DFT results

Mo2Nb(100) slab (Fmmm, No. 69), film 8.0 angstroms in thickness by DFT (r2SCAN) -> electron work function 3.93 eV
CsCl-type RuSi(110) slab, film 8.3 angstroms in thickness by DFT-PBEsol -> electron work function 4.99 eV